Simulation summary

α-quartz silica, F_i, charge state +1
functional: r²SCAN
remark: metastable, as the same atoms form a lower defect; a lower, rearranged state exists
Q_O (Bader, single atom at r = 1.5 Å from the defect centre): -0.81 e
Q_O (Bader, single atom at r = 2.4 Å from the defect centre): -1.57 e
average Bader charge of 2 Si atoms 2.6 Å from the defect center: 3.21 e
average Bader charge of 2 O atoms 2.6 Å from the defect center: -1.60 e
Q_Si (Bader, single atom at r = 2.7 Å from the defect centre): 3.23 e
average Bader charge of 2 O atoms 2.8 Å from the defect center: -1.61 e

monoclinic hafnium oxide, B_i, charge state +1
functional: r²SCAN
Q_O (Bader, single atom at r = 3.1 Å from the defect centre): -1.30 e
Q_Hf (Bader, single atom at r = 3.4 Å from the defect centre): 2.65 e
Q_O (Bader, single atom at r = 3.5 Å from the defect centre): -1.35 e
Q_O (Bader, single atom at r = 4.1 Å from the defect centre): -1.34 e
Q_O (Bader, single atom at r = 4.4 Å from the defect centre): -1.34 e

hydroxylated monoclinic ZrO2(-111) surface (4.5 bridging OH/nm²), O atom (in C2F3O2; bonded to C; accepting 2 H bonds from O) of reacted CF3COOH (split into C2F3O2 (on Zr) and H (on O)), surface concentration Γ = 0.75 nm⁻²
functional: r2SCAN on r2SCAN+rVV10 geometries
remark: other products may be lower
Bader charge on O in the ground state: -1.20 e
atoms-in-molecules (AIM) charge on O with the core vacancy present and its charge counted: -0.69 e
increase in the adsorbate's Bader electron population with the core hole (an overestimate of the charge transfer): 0.19

rutile titanium dioxide (P42/mnm), F_O, charge state +1
functional: r²SCAN
average Bader charge of 2 O atoms 3.9 Å from the defect center: -1.14 e
Q_O (Bader, single atom at r = 4.0 Å from the defect centre): -1.16 e
average Bader charge of 2 O atoms 4.6 Å from the defect center: -1.17 e

IGZO (P2/m), F_O, Ga and Zn ordered in rows, charge +1, on the O site with 1 Zn at 1.98 Å and 3 In at 2.15 to 2.17 Å, atom: O with 1 Zn at 2.02 Å and 3 In at 2.13 to 2.19 Å, 2.8 Å from the defect
functional: r²SCAN
ground-state Bader charge of O: -1.27 e
shift in the QTAIM atomic charge of O from its value in the defect-free crystal: 0.01 e

corundum (alumina), H_i–O_i, charge state +1
functional: r²SCAN
Q_O (Bader, single atom at r = 2.4 Å from the defect centre): -1.67 e
Q_Al (Bader, single atom at r = 2.5 Å from the defect centre): 2.50 e
Q_O (Bader, single atom at r = 2.7 Å from the defect centre): -1.66 e
Q_O (Bader, single atom at r = 2.8 Å from the defect centre): -1.67 e
Q_Al (Bader, single atom at r = 2.8 Å from the defect centre): 2.51 e
Q_O (Bader, single atom at r = 3.0 Å from the defect centre): -1.67 e

β-Ga2O3 (C2/m), Si on Ga's site next to a vacancy of Ga, charge -2, on the Ga site with 4 O at 1.84 to 1.87 Å, atom: O with 1 Si at 1.75 Å and 2 Ga at 1.95 Å, 1.7 Å from the defect
functional: r²SCAN
ground-state Bader charge of O: -1.43 e
shift in the QTAIM atomic charge of O from its value in the defect-free crystal: -0.13 e

bare Rh(111), O atom (bonded to Ru, and to 2 Rh of the surface; one of 2 alike) of intact adsorbed RuO4, coverage 1.01 per nm²
functional: r2SCAN on r2SCAN+rVV10 geometries
remark: partly dissociated, with a bond stretched by over 18%; at best metastable, as a reacted form is lower
Bader charge on O in the ground state: -0.80 e
atoms-in-molecules (AIM) charge on O with the core vacancy present and its charge counted: -0.64 e
increase in the adsorbate's Bader electron population with the core hole (an overestimate of the charge transfer): 0.88

HfZrO4 (Pc), Ti on Hf's site, polar orthorhombic phase, Hf and Zr in alternate (001) planes, charge 0, atom: O with 1 Hf at 2.08 Å, 2 Zr at 2.09 to 2.21 Å and 1 Ti at 2.41 Å, 2.4 Å from the defect
functional: r²SCAN
ground-state Bader charge of O: -1.31 e
shift in the QTAIM atomic charge of O from its value in the defect-free crystal: 0.03 e

(OH + H)/Si(100)-(2×1) (one pair per dimer, all OH on one side of the row), surface O atom (bonded to H and Si, and to Al of the adsorbate; donating an H bond to O; level with the adsorbate-free surface's top heavy atom) beside intact adsorbed AlMe2(OiPr), surface concentration Γ = 0.85 nm⁻²
functional: r2SCAN on r2SCAN+rVV10 geometries
Bader charge on O in the ground state: -1.56 e
atoms-in-molecules (AIM) charge on O with the core vacancy present and its charge counted: -0.96 e